At the optB88-vdW level, Se substituting for P in MoPAs [C2/m] (1 in 12) shows an electronic DOS in a window of about ±0.4 eV centered on the Fermi energy of 0.352 states/eV per atom.

At the r²SCAN+SOC level, a neutral N-on-C antisite defect in NbZr2CN2 [I4/mmm] (30-atom cell) shows an electronic DOS in a window of about ±0.4 eV centered on the Fermi energy of 0.306 states/eV per atom.

At the r²SCAN level, Al2Cu3CoHf2 [P3m1] shows an electronic DOS in a window of about ±0.4 eV centered on the Fermi energy of 0.470 states/eV per atom.

According to GGA-PBEsol, a neutral La-on-Zr antisite defect in TaZrLaN3 [P21/m] (24-atom cell) has an electronic DOS in a window of about ±0.4 eV centered on the Fermi energy of 0.327 states/eV per atom.

According to rev-vdW-DF2, Al2WNb3C2 [P3m1] has an electronic DOS in a window of about ±0.4 eV centered on the Fermi energy of 0.382 states/eV per atom.

According to HSE, Ga replacing Ge (8-fold site) in NiPdGe2 [P21/m] (25% Ga) has an electronic DOS in a window of about ±0.4 eV centered on the Fermi energy of 0.220 states/eV per atom.

At the AM05 level, InRh3 [P63/mmc] shows an electronic DOS in a window of about ±0.4 eV centered on the Fermi energy of 1.052 states/eV per atom.

At the r²SCAN+SOC level, Ir3Ba2O9 [I23] shows an electronic DOS in a window of about ±0.4 eV centered on the Fermi energy of 0.483 states/eV per atom.

According to SOGGA, GaV5Ge2 [I4/mcm] has an electronic DOS in a window of about ±0.4 eV centered on the Fermi energy of 0.846 states/eV per atom.

At the r²SCAN level, Cd replacing Ru in AlRu2Nb [Fm-3m] (1 in 16) shows an electronic DOS in a window of about ±0.4 eV centered on the Fermi energy of 0.175 states/eV per atom.

According to LDA, a neutral Sn-on-Te antisite defect (site 2 of 2) in ordered SnS0.75Se0.75Te0.5 [Pm] (24-atom cell) has an electronic DOS in a window of about ±0.4 eV centered on the Fermi energy of 0.247 states/eV per atom.

According to GGA-PBEsol, Al8Pd4FeMn [P2/m] has an electronic DOS in a window of about ±0.4 eV centered on the Fermi energy of 0.482 states/eV per atom, an electron spin polarization in an energy window around E_F of -37.17 %, a maximum site-projected spin moment of 2.031 Bohr magnetons and an alloy formation enthalpy from the R-3m parent compounds MnPd2Al4 and FePd2Al4 of 1.999 meV atom⁻¹.

According to r²SCAN+rVV10, Fe replacing Mo in MoP [P3m1] (1 in 18) has an electronic DOS in a window of about ±0.4 eV centered on the Fermi energy of 0.382 states/eV per atom, an electron spin polarization in an energy window around E_F of -3.57 %, a net magnetic moment of the simulation cell (spin only) of 1.799 Bohr magnetons and a maximum site-projected spin moment of 2.305 Bohr magnetons.

According to OFR2, a neutral Cu vacancy in L13 CuPt3 (32-atom cell) has an electronic DOS in a window of about ±0.4 eV centered on the Fermi energy of 1.014 states/eV per atom.

According to GGA-PBEsol, Tl substituting for Ga (4-fold site) in Sr2Ni4Ga3Sn [C222] (1 in 9) has an electronic DOS in a window of about ±0.4 eV centered on the Fermi energy of 0.587 states/eV per atom.

According to HSE, Ca replacing Sr in Ni4Sr3Sb4 [I-42m] (1 in 9) has an electronic DOS in a window of about ±0.4 eV centered on the Fermi energy of 0.392 states/eV per atom.